Calculated properties

Within r2SCAN meta-GGA, AlBa2SbO6 (Fm-3m) is found to have a nearest neighbours (Al–O) of 1.97 Å, a nearest neighbours (Sb–O) of 2.01 Å and a nearest neighbours (Ba–O) of 2.82 Å.
Within r2SCAN meta-GGA, YAcAu2Si2 (P-3m1) is found to have a nearest neighbours (Au–Si) of 2.52 Å, a nearest neighbours (Y–Au) of 3.11 Å and a nearest neighbours (Ac–Si) of 3.36 Å.
Within r2SCAN meta-GGA, BiTlP2S7 (P21/c) is found to have a nearest neighbours (P–S) of 2.01 Å, a nearest neighbours (Bi–S) of 2.79 Å and a nearest neighbours (Tl–S) of 3.27 Å.
NpMn2Tl2Se4 (C2/m) was studied in r²SCAN+rVV10, where its nearest neighbours (Mn–Se) equals 2.50 Å, its nearest neighbours (Np–Se) equals 2.92 Å and its nearest neighbours (Tl–Se) equals 3.30 Å.
Within r2SCAN meta-GGA, Pd7Co (Fm-3m) is found to have a nearest neighbours (Co–Pd) of 2.75 Å and a nearest neighbours (Pd–Pd) of 2.75 Å.
AlAg2SbS4 (P1) was studied in r2SCAN meta-GGA, where its nearest neighbours (Al–S) equals 2.20 Å, its nearest neighbours (Sb–S) equals 2.52 Å and its nearest neighbours (Ag–S) equals 2.53 Å.
Within r²SCAN+rVV10, BaI3 (P-1) is found to have a nearest neighbours (I–I) of 2.87 Å and a nearest neighbours (Ba–I) of 3.39 Å.
Within r2SCAN meta-GGA, Rh2Ca8Ge (Cm) is found to have a nearest neighbours (Ca–Rh) of 2.89 Å and a nearest neighbours (Ca–Ge) of 3.11 Å.
ReCa2Na3O6 (C2/m) was studied in r2SCAN meta-GGA, where its nearest neighbours (Re–O) equals 1.97 Å, its nearest neighbours (Ca–O) equals 2.32 Å and its nearest neighbours (Na–O) equals 2.36 Å.
NiCuF4 (Cmmm) was studied in r²SCAN+U, where its nearest neighbours (Cu–F) equals 1.90 Å and its nearest neighbours (Ni–F) equals 1.96 Å.
Within r2SCAN meta-GGA, Co3PdN (Pm-3m) is found to have a nearest neighbours (Co–N) of 1.90 Å and a nearest neighbours (Co–Pd) of 2.68 Å.
Within r2SCAN meta-GGA, PtCoZrSc (F-43m) is found to have a nearest neighbours (Sc–Co) of 2.83 Å, a nearest neighbours (Sc–Pt) of 2.83 Å and a nearest neighbours (Zr–Co) of 2.83 Å.
Within r2SCAN meta-GGA, Rb3AmO4 (P2/c) is found to have a nearest neighbours (Am–O) of 2.06 Å and a nearest neighbours (Rb–O) of 2.69 Å.
CrInPbF6 (P-31c) was studied in r²SCAN+U, where its nearest neighbours (Cr–F) equals 1.93 Å, its nearest neighbours (Pb–F) equals 2.50 Å and its nearest neighbours (In–F) equals 2.64 Å.
Within r2SCAN meta-GGA, IrLi2Si3 (P63/mmc) is found to have a nearest neighbours (Si–Si) of 2.43 Å, a nearest neighbours (Ir–Si) of 2.46 Å and a nearest neighbours (Li–Si) of 2.80 Å.
Pb2CaI6 (R-3m) was studied in r²SCAN+rVV10, where its nearest neighbours (Ca–I) equals 3.14 Å and its nearest neighbours (Pb–I) equals 3.23 Å.